Computed values

crystal & space group & case & functional & aluminum-27 nuclear quadrupole coupling eQV_zz/h [MHz] & Voronoi spin population of the atom [electrons] \\
\hline
2H-AlN & - & carbon–vacancy complex (CN–VN), charge +3, spin 1/2, about Cs symmetry, nucleus: Al with 3 N at 1.87 to 1.88 Å and 1 C at 2.08 Å, 2.08 Å from the atom with the most spin, mean of 2 alike & DD-PBE0 on HSE06 geometries & 9.30 & 0.055 \\
alpha-Al2O3 & R-3c & Si on Al's site next to interstitial H, charge -1, spin 1/2, about C3 symmetry, nucleus: Al with 6 O at 1.88 to 1.96 Å, 3.1 Å from the atom with the most spin & DD-PBE0 on HSE06 geometries & 2.15 & 0.000 \\